At the DFT (r2SCAN) level, MgNb2Rh2 [P4/mbm] shows an E_form of -0.35 eV/atom.
According to DFT (r2SCAN), Y5SnSi2 [I4/mcm] has an E_form of -0.80 eV/atom.
At the DFT (r2SCAN) level, La5Si4 [P41212] shows an E_form of -0.77 eV/atom.
At the r2SCAN+rVV10 level, Fr2RaI4 [C2/m] shows an E_form of -1.82 eV/atom.
According to DFT (r2SCAN), RbSbClF3 [P-1] has an E_form of -2.44 eV/atom.
According to DFT (r2SCAN), Ba2Pd6SbAs [R-3m] has an E_form of -0.71 eV/atom.
At the DFT (r2SCAN) level, TlTaSi3O9 [P-6c2] shows an E_form of -2.85 eV/atom.
At the r2SCAN+rVV10 level, K2Pd2USe4 [C2/m] shows an E_form of -1.13 eV/atom.
According to r2SCAN+rVV10, Rb2NaLiS2 [Ibam] has an E_form of -1.34 eV/atom.
At the DFT (r2SCAN) level, Ni12Pt3Al [P4/mmm] shows an E_form of -0.16 eV/atom.
At the DFT (r2SCAN) level, La(SeO3)F [P21/c] shows an E_form of -2.57 eV/atom.
According to DFT (r2SCAN), CePH [P63/mmc] has an E_form of -1.12 eV/atom.
At the DFT (r2SCAN) level, Mg2Cu2Si [C2/c] shows an E_form of -0.14 eV/atom.
According to r2SCAN+rVV10, ordered Rb0.375K0.625Br [R-3m] has an E_form of -1.98 eV/atom.
At the r2SCAN+U level, mullite-type GdMn2O5 shows an E_form of -2.64 eV/atom.
According to r2SCAN+rVV10, C7H14F3O3STe2 [P-1] has an E_form of -0.52 eV/atom.
According to DFT (r2SCAN), Sr4CdTl3 [I4/mmm] has an E_form of -0.48 eV/atom.
At the DFT (r2SCAN) level, Fr2YbF4 [I4/mmm] shows an E_form of -3.35 eV/atom.
At the r2SCAN+U+rVV10 level, Rb2MnCl4F2 [I4/mmm] shows an E_form of -2.06 eV/atom.
At the r2SCAN+rVV10 level, Nb2WSe6 [C2/m] shows an E_form of -0.79 eV/atom.
According to r2SCAN+U, FeP2O7 [C2/m] has an E_form of -2.03 eV/atom.
At the DFT (r2SCAN) level, HfZrIn2 [Cmmm] shows an E_form of -0.35 eV/atom.
At the DFT (r2SCAN) level, Ti6Pb2O [P-3m1] shows an E_form of -0.76 eV/atom.
According to r2SCAN+rVV10, CsNpSeF2 [Cmcm] has an E_form of -2.93 eV/atom.
According to DFT (r2SCAN), CaZnGa [Pnma] has an E_form of -0.48 eV/atom.
According to DFT (r2SCAN), manganese [R3c] has an E_form of 0.06 eV/atom. Experimentally, Mn (β, P4332) has a formation enthalpy of 2 kJ/mol, or 0.021 eV/atom (298 K).
At the r2SCAN+U+rVV10 level, RbNiScCl6 [P312] shows an E_form of -1.93 eV/atom.
At the DFT (r2SCAN) level, La4Ru2Rh [Fdd2] shows an E_form of -0.36 eV/atom.
At the r2SCAN+U level, Rb3Cu2PdF9 [C2] shows an E_form of -2.31 eV/atom.
According to r2SCAN+U, KCeMo2O8 [P-3m1] has an E_form of -2.48 eV/atom.
At the DFT (r2SCAN) level, Bi6Cr5Se16 [P-1] shows an E_form of -0.57 eV/atom.
According to DFT (r2SCAN), HfIr4Al3 [P4/mmm] has an E_form of -1.03 eV/atom.